DFT results

r²SCAN run on Na2AlBO4 (I-4) finished: density = 2.988 g/cm³, mean distance to the nearest neighbour = 1.737 Å, lattice constant a = 4.856 Å, lattice constant c = 6.966 Å, mean distance from the Na site to its 4 nearest neighbours = 2.340 Å